amorphous Al2O3 film surface with an areal OH density of 7.2/nm², reaction O-H* + HfCl4 → O-HfCl3* + HCl at a full inhibitor layer of bis(dimethylamino)dimethylsilane (bound by SiMe2(NMe2)2 + H* → SiC4H12N* + C2H7N; 1.8 per nm²), 1.11 nm² supercell by r2SCAN+rVV10 (remark: not checked against measurements; a lower path may exist; from a constrained structure, not a true saddle; one patch of a glass that a learned potential made; the slab has a lower form; the top may be a constrained point on the way into the layer) => energy of the transition state with respect to the separated reactants -0.33 eV, ΔETS, inhibited minus uninhibited surface, each at its best site 1.36 eV
Rh(CH2CHCH2)(CO)2 + O2 + CH3OH thermal ALD of Rh on an Rh(111) substrate, reactants dosed in the order listed, doses: 10 Pa for 2 s then 100 Pa for 10 s then 100 Pa for 10 s, with 5 s purges by a mean-field microkinetic model on r2SCAN+rVV10//rev-vdW-DF2 (worse than guessing on published processes) (remark: this model missed its lab check; the model has no sink for the precursor's carbon, so any that stays limits growth; the slab's lower magnetic state isn't used; self-limited growth, with solid C favoured) => net Rh GPC at 200 °C 3.8 atoms/nm²
clean (110) facet of W, reaction [C5H14NSi]* + HfCp2Cl2 → Cl* + [C5H14NSi]Hf(C5H5)2Cl* (HfCp2Cl2 = dichlorobis(cyclopentadienyl)hafnium) at a full inhibitor layer of (dimethylamino)trimethylsilane (bound by SiMe3(NMe2) → SiC5H14N* + ½ H2; 2.0 per nm²), 1.48 nm² supercell by rev-vdW-DF2//r2SCAN+rVV10 (remark: not checked against measurements) => ΔE_rxn (separated reactants → adsorbed products) 0.39 eV
ferroelectric Pca2_1 Hf0.5Zr0.5O2(001) film sandwiched between W-terminated WN(0001) electrodes under short-circuit conditions, 8 cation planes in the ordered alloy film, lattice mismatch taken up by straining the NiAs-type WN, sharp-interface monodomain model, polarization relative to the cubic fluorite parent by r2SCAN+rVV10 (remark: the same calculation in HSE06 missed its lab check; the electrode is strained by up to 7.2%) => electron Schottky barrier height with polarization pointing away from the interface 2.14 eV, Φn (P pointing toward the interface) 2.09 eV, hole barrier height for polarization directed away from the interface 2.48 eV, p-type SBH (polarization into the interface) 2.53 eV
the reaction HCN* → CN* + H* on Cu(111) by r2SCAN+rVV10//rev-vdW-DF2 (remark: the same calculation in rev-vdW-DF2 missed its lab check) => activation energy from the adsorbed reactant 0.81 eV, TS energy vs. gas-phase reactant 0.29 eV
AlN(0001) surface terminated by NH2 on three quarters of the top Al and by NH3 on the remaining quarter, tricarbonyl(1,3-cyclohexadiene)ruthenium adsorbed, 1.00 nm² supercell by transition-state theory on rev-vdW-DF2//r2SCAN+rVV10 (remark: not checked against measurements; the polar slab has an unscreened field) => log10 k_des (k_des in s⁻¹) for desorption of the intact molecule at 150 °C 12.9
gaseous SiH(NEt2)2, name: bis(diethylamido)hydridosilicon by B2GP-PLYP-D3(BJ)//ωB97X-D3(BJ) (remark: not checked against measurements) => VIE 6.41 eV, IE_ad 5.10 eV, electron affinity (vertical) 0.17 eV, EA_adiab 0.98 eV, negative-ion vertical detachment energy 1.81 eV
cubic In2O3, K_In, In site with S6 symmetry, charge state -2, free-carrier scattering neglected by HSE06 (partly with r2SCAN force constants) + T-matrix and Boltzmann transport (remark: the same calculation in r2SCAN missed its lab check on dopants that give free carriers; the defect's scattering is probably a little low) => n_defect for a 10% reduction in κL at room temperature 9.3e+19 cm^-3
normal spinel MgAl2O4, N_i by HSE06 => distance between N and its nearest neighbor O in the +3 charge state 1.21 Å, distance between N and its nearest neighbor O in the +1 charge state 1.23 Å, distance between N and its nearest neighbor O in the 0 charge state 1.34 Å, distance between N and its nearest neighbor O in the -1 charge state 1.48 Å, distance between N and its nearest neighbor Al in the -3 charge state 1.77 Å
reaction Ir(MeCp)* + O* → Ir(cyclo[C(CH2)CHCHCHCH])* + OH* on Ir(211) by harmonic transition-state theory on rev-vdW-DF2 (remark: this method missed its lab check on barriers) => log10 of the forward rate constant in s⁻¹ at 200 °C, per site at unit coverages 1.5, log10 of the forward rate constant in s⁻¹ at 300 °C, per site at unit coverages 3.3, log10 of the forward rate constant in s⁻¹ at 400 °C, per site at unit coverages 4.7, log10 of the reverse rate constant in s⁻¹ at 300 °C, per site at unit coverages -1.6
Ga1 N1, F_i, charge +1, C1 symmetry, atom: the defect's F, with 1 N and 1 Ga as neighbours by r²SCAN => N–F–Ga bond angle 145 degrees
amorphous InGaZnO4, In atom (bonded to 6 O; 3.52 Å from the defect) at an O vacancy holding two H (charge 0; as two H on metals; the missing O was bonded to 2 Ga and 1 Zn; nearest metals Ga at 1.9 Å, Zn at 2.1 Å, Ga at 2.5 Å, Ga at 3.1 Å and Zn at 3.4 Å) by LAK on r2SCAN geometries (remark: such values missed their lab check, which had only other elements; a learned potential made the glass) => ¹¹⁵In quadrupolar coupling constant C_Q 214 MHz
Ni1 Si1 (Pnma, no. 62), Co_i diffusion, lattice constants ordered as b < a < c by PBEsol on r2SCAN geometries (remark: not checked against measurements) => migration barrier within the (100) plane 2.39 eV, migration energy for three-dimensional diffusion 2.71 eV, dissolution energy of Co at the rate-limiting saddle point (reference: bulk cobalt) 2.90 eV, relative energy of the true interstitial configuration, referenced to the most stable configuration with the atom on a host site 0.33 eV, direct interstitial hopping barrier (no intermediate substitutional configuration) 2.43 eV
an N vacancy near the interface of Si3N4 on the polar faces of Al0.25Ga0.75N, 5.8 Å into the Al0.25Ga0.75N from interface 2, the N face, (000-1), of Al0.25Ga0.75N against Si3N4, at a site bonded to 2 Al + 2 Ga by r²SCAN (remark: one site in one model; shallow levels aren't counted) => thermodynamically stable charge state for EF at the Al0.25Ga0.75N valence band maximum 3 e, favored charge state under n-type-limit conditions, EF = EC of Al0.25Ga0.75N 1 e
amorphous Ga2O3, O atom (bonded to 3 Ga; 3.66 Å from the defect) at an O vacancy holding one H (charge +1; as H on metal; the missing O was bonded to 3 Ga; nearest metals Ga at 1.8 Å, Ga at 1.9 Å, Ga at 2.4 Å, Ga at 3.3 Å and Ga at 3.6 Å) by HSE06 on r2SCAN geometries (remark: such values missed their lab check; a learned potential made the glass) => ¹⁷O NMR quadrupolar coupling parameter C_Q 4.05 MHz
amorphous SiO2 film surface with an areal OH density of 4.1/nm², methoxo(methyl)bis(methylcyclopentadienyl)hafnium adsorbed on a full inhibitor layer of trimethoxy(propyl)silane (bound by Si(nPr)(OMe)3 + H* → SiC5H13O2* + CH4O; 2.8 per nm²), 1.45 nm² supercell by transition-state theory on optB88-vdW//r2SCAN+rVV10 (remark: not checked against measurements; one patch of a glass that a learned potential made; the slab has a lower form; with estimated vibrations) => log10 k_des (k_des in s⁻¹) for desorption of the intact molecule at 150 °C 8.2, log10 k_des (k_des in s⁻¹) for desorption of the intact molecule at 250 °C 10.3, log10 k_des (k_des in s⁻¹) for desorption of the intact molecule at 350 °C 11.6
bimolecular gas-phase exchange Rh(CH2CHCH2)3 + SiH2Cl2 → RhH(CH2CHCH2)2 + SiHCl2CH2CHCH2 by transition-state theory with Eckart tunneling on PW6B95-D3(BJ)//ωB97X-D3(BJ) (remark: not checked against measurements; part of the path wasn't followed, so the barrier may be higher) => log10(k∞/cm³ molecule⁻¹ s⁻¹) at 100 °C -25.7, log10(k∞/cm³ molecule⁻¹ s⁻¹) at 200 °C -23.5, log10(k∞/cm³ molecule⁻¹ s⁻¹) at 300 °C -22.1, log10(k∞/cm³ molecule⁻¹ s⁻¹) at 400 °C -21.1
HfZrO4 (Pc), Y on Hf's site, net spin 1 μB at charge 0 and 0 μB at charge -1 by HISS (remark: the same atoms are lower as another defect) => configuration coordinate displacement ΔQ for the 0/-1 transition 3.38 amu^½ Å, peak atomic displacement for the 0/-1 charge-state pair 0.16 Å
gas-phase reaction GeH3(OMe) → GeH3 + OMe by a collision-limit estimate on ωB97M-V//PBE0-D3(BJ) (remark: not checked against measurements) => upper limit of log10 k∞ (k∞ in s⁻¹) at 200 °C -21.0, upper limit of log10 k∞ (k∞ in s⁻¹) at 300 °C -14.2, upper limit of log10 k∞ (k∞ in s⁻¹) at 400 °C -9.4
Al3 Sc1 (Pm-3m, no. 221), S_i diffusion, p(H2S) = p(H2) = 1 bar, assuming a dilute solution and no compound formation by RPBE + harmonic transition-state theory on rescaled r2SCAN geometries and vibrations (remark: not checked against measurements) => log10 permeability in atoms/(m·s) at 100 °C -21.7, log10 permeability in atoms/(m·s) at 400 °C -3.2, log10 permeability in atoms/(m·s) at 800 °C 5.6
isolated neutral Ne–Pt atom pair, lowest electronic state found, relative to the separated-atom limit by scalar-relativistic PBE0 (remark: not checked against measurements) => two-body interaction energy at 0.6 Å separation 635.8 eV, two-body interaction energy at 0.7 Å separation 367.9 eV, two-body interaction energy at 0.8 Å separation 222.8 eV
uncovered (110) face of molybdenum, surface Mo atom (bonded to 10 Mo, and to Mo of the adsorbate; level with the adsorbate-free surface's top heavy atom) beside reacted MoF6 (split into F4Mo (on Mo) and 2 × F (on Mo)), θ = 0.89 nm⁻² by r2SCAN+rVV10 (remark: other products may be lower) => smallest bond length d(Mo–Mo) 2.63 Å, maximum Mo–Mo bond length 3.22 Å, bond length from surface Mo to adsorbate Mo 2.46 Å
SiGe:Ga (F-43m, N_Ga = 8.7×10²⁰ cm⁻³, 3.7% of Si sites), atomically ordered alloy, neutral dopants on a regular lattice, r2SCAN cell of the dopant-free crystal, SOC off by r²SCAN (remark: not checked against measurements) => distance of EF below the VB edge (undoped host, equal number of holes, jellium countercharge) 0.328 eV
a-SiN:H with 20 at.% H (Si44N62H26 model), reaction Si-H + HBr → Si-Br + H2 of one molecule with one Si-H bond, for one typical Si–H bond of length 1.47 Å, with Si bound to 1 H and 3 N and the departing H bound to 1 Si by PBE0-D3(BJ) on r2SCAN+rVV10 geometries (remark: the same calculation in r2SCAN+rVV10 missed its lab check on reaction energies; the glass is a bond-switching model) => energy of reaction (referenced to the free gas and pristine glass, with the byproduct desorbed to the gas phase, negative when favorable) 0.19 eV